Calculated properties

At the PBEsol level, Cs4CrSe2S2 in C2 shows a volume of 37.1 Å³/atom.
According to PBEsol, orthorhombic BaMgS₂ in Pnma has a volume of 25.3 Å³/atom.
At the r2SCAN level, orthorhombic AuCu₃In in Imma shows a volume of 14.6 Å³/atom.
According to MACE-MPA-0 (machine-learned potential), orthorhombic ordered In₀.₇₅Ga₀.₂₅ in Fmmm has a volume of 25.1 Å³/atom.
At the PET-OMAD-S (machine-learned potential) level, monoclinic Pb₂Sn₂HgS₅ in Cm shows a volume of 24.4 Å³/atom.
At the PET-OMat-S (machine-learned potential) level, monoclinic Ba₂Sr₂PbGeS₈ in Pm shows a volume of 29.0 Å³/atom.
At the HSE06 level, monoclinic Ba₃Sr₂Ca in Pm shows a volume of 60.1 Å³/atom.
At the MS-B86bl level, tetragonal BaSr₂SnO in P4/mmm shows a volume of 30.0 Å³/atom.